Computed values

| Compound | Space group | Case | Functional | Remark | Result |
|---|---|---|---|---|---|
| SnRuSr$_2$O$_6$ | I4/m, #87 | - | RPBE | - | electronic density of states near the Fermi level (within about 0.4 eV) 0.316 states/eV per atom; spin polarisation near the Fermi level -88.32 %; largest on-site spin moment 1.091 μ_B |
| scandium mononitride | I4/mmm, #139 | under -1% of biaxial strain in the (001) plane | DFT-PBEsol | - | electronic density of states near the Fermi level (within about 0.4 eV) 0.040 states/eV per atom |
| Zr$_5$Hf$_3$C$_2$N$_6$ | Pm, #6 | - | DFT-PBEsol | - | electronic density of states near the Fermi level (within about 0.4 eV) 0.274 states/eV per atom; ΔE$_{mix}$ vs. R$\bar{3}$m Hf$_4$CN$_3$ and R$\bar{3}$m Zr$_4$CN$_3$ 4.562 meV/atom |
| TaNb$_2$TiC$_4$ | P2/m, #10 | neutral tantalum monovacancy (VTa), 32-atom cell | r²SCAN+D3(BJ)-ATM+SOC | - | electronic density of states near the Fermi level (within about 0.4 eV) 0.264 states/eV per atom |
| alpha-tin | Fd$\bar{3}$m, #227 | neutral monovacancy (VSn), 32-atom cell | DFT (r2SCAN) | - | electronic density of states near the Fermi level (within about 0.4 eV) 0.298 states/eV per atom |
| tetragonal zirconium trialuminide | - | neutral carbon in an interstitial position (C$_\text{i}$), 40-atom cell | DFT (r2SCAN) | - | electronic density of states near the Fermi level (within about 0.4 eV) 0.263 states/eV per atom |
| theta-Ga$_2$Cu | - | platinum-for-copper substitution (PtCu), under -0.75% of biaxial strain in the (001) plane, 25% Pt | WC | - | electronic density of states near the Fermi level (within about 0.4 eV) 0.269 states/eV per atom |
| Sn2SiGe3 | P3m1 | - | optB88-vdW | - | electronic density of states near the Fermi level (within about 0.4 eV) 0.080 states/eV per atom |
| Nb$_2$Si$_3$C$_5$ | Imm2, #44 | boron-for-carbon substitution (BC) (site 3 of 3), 4% B | DFT (r2SCAN) | doubtful: the cells may differ in a second way, such as a distortion that only some of them made, so their differences needn't come from the stated change | electronic density of states near the Fermi level (within about 0.4 eV) 0.348 states/eV per atom |
| OsSe2 | Pa-3 | - | DFT (r2SCAN) | doubtful | electronic density of states near the Fermi level (within about 0.4 eV) 0.063 states/eV per atom |
| PtCu5 | Cmmm | neutral Cu vacancy (site 2 of 3), 36-atom cell | DFT (r2SCAN) | - | electronic density of states near the Fermi level (within about 0.4 eV) 0.332 states/eV per atom |
| Hf$_4$CN$_3$ | R$\bar{3}$m, #166 | boron-for-nitrogen substitution (BN) (site 1 of 2), 8.33% B | DFT-PBEsol | doubtful: the k-mesh, or the interpolation on it, may be too coarse | electronic density of states near the Fermi level (within about 0.4 eV) 0.257 states/eV per atom |
| InBSb$_2$ | P$\bar{4}$m2, #115 | germanium-for-indium substitution (GeIn), 1 in 8 | DFT (r2SCAN) | doubtful | electronic density of states near the Fermi level (within about 0.4 eV) 0.162 states/eV per atom |
| cobalt(II) telluride | P6$_3$/mmc, #194 | iron-for-cobalt substitution (FeCo), 25% Fe | DFT (LDA) | doubtful: the average over energy may be far from the value at the Fermi level itself, and can even change the other way | electronic density of states near the Fermi level (within about 0.4 eV) 0.917 states/eV per atom |
| SnGe4 | C2/m | neutral H interstitial, 30-atom cell | DFT (r2SCAN) | doubtful | electronic density of states near the Fermi level (within about 0.4 eV) 0.128 states/eV per atom |
| W$_2$NbTaS$_8$ | Pmm2, #25 | molybdenum-for-tungsten substitution (MoW) (site 2 of 2), 1 in 4 | rev-vdW-DF2 | doubtful | electronic density of states near the Fermi level (within about 0.4 eV) 0.421 states/eV per atom |
| ordered GaP$_{0.5}$Sb$_{0.5}$ | P3m1, #156 | - | DFT (r2SCAN) | - | electronic density of states near the Fermi level (within about 0.4 eV) 0.050 states/eV per atom |
| RuPtCu2Al8 | C222 | neutral Pt-on-Cu antisite (next to 8 Al and 2 Ru), 36-atom cell | DFT-PBE | - | electronic density of states near the Fermi level (within about 0.4 eV) 0.413 states/eV per atom |
| HfWCN | P3m1 | neutral N vacancy, 36-atom cell | DFT (r2SCAN) | - | electronic density of states near the Fermi level (within about 0.4 eV) 0.388 states/eV per atom |
| fcc cobalt | - | substitutional manganese dopant (MnCo), 3.7% Mn | PW91 | - | electronic density of states near the Fermi level (within about 0.4 eV) 1.249 states/eV per atom; spin polarisation near the Fermi level -47.99 %; total spin magnetic moment of the cell 44.47 μ_B; largest on-site spin moment 2.698 μ_B |
| Co$_2$FeBe | Fm$\bar{3}$m, #225 | - | DFT (r2SCAN) | doubtful | electronic density of states near the Fermi level (within about 0.4 eV) 0.560 states/eV per atom; spin polarisation near the Fermi level -39.86 % |
| Hf$_2$CO | R$\bar{3}$m, #166 | nitrogen-for-carbon substitution (NC), 25% N | DFT-PBEsol | - | electronic density of states near the Fermi level (within about 0.4 eV) 0.268 states/eV per atom |
| Rh$_2$YGe$_2$ | I4/mmm, #139 | silicon-for-germanium substitution (SiGe), 25% Si | DFT (r2SCAN) | - | electronic density of states near the Fermi level (within about 0.4 eV) 0.446 states/eV per atom |
| Heusler SnAg$_2$Li | - | - | DFT-PBEsol | - | electronic density of states near the Fermi level (within about 0.4 eV) 0.241 states/eV per atom |